Computed values

titanium(III) oxide (Ti₂O₃) (Fddd) by DFT-r2SCAN -> enthalpy of formation -3.1 eV atom⁻¹; vs measured: Ti2O3 (trigonal, R-3c): formation enthalpy = -1521 kJ/mol, or -3.153 eV/atom (298 K)
Sc2Ni6Ga5 (Pm-3) by DFT-r2SCAN -> enthalpy of formation -0.6 eV atom⁻¹
CoFe₂MnB₄ (Pm) by DFT-r2SCAN -> B0 215 GPa
PmP₂O₆Br (P2₁/c) by r²SCAN+rVV10 -> enthalpy of formation -2.6 eV atom⁻¹
GaLa₂Sb₃ (Pnma), no spin by r²SCAN+rVV10 -> enthalpy of formation -1.0 eV atom⁻¹
CuMnGe (F4̄3m) by DFT-r2SCAN -> largest site-resolved magnetic moment 3.91 Bohr magnetons, saturation magnetic polarisation Js 0.95 T, absolute value of the spin polarization at EF 96 %, energy gain of the FM state over the most stable alternative spin configuration 31.8 meV per magnetic atom
tetragonal bismuth cobaltite by r²SCAN+U -> B0 89 GPa
MoCs₂OCl₅ (Cmcm) by r²SCAN+U+rVV10 -> ρ 3.66 g/cc, energy relative to the most stable decomposition products 6 meV per atom
Li2V(PO4)F2 (P21/m) by r²SCAN+U -> calculated smallest valence-to-conduction band separation at the same k-point 1.75 eV
Y₇B₃ (Pmma) by DFT-r2SCAN (remark: the magnetic order is undecided) -> magnetization M 0.4 μ_B/atom
AmPuTh₈La₅ (P3m1) by r²SCAN+rVV10 -> ρ 10.37 g/cc, energy relative to the most stable decomposition products 28 meV per atom, cohesion energy 5.20 eV atom⁻¹, D(EF) 1.23 per eV per atom
MoCoSrN₃ (P2₁/c) by r²SCAN+rVV10 -> ρ 5.33 g/cc, energy relative to the most stable decomposition products 109 meV per atom, cohesion energy 5.17 eV atom⁻¹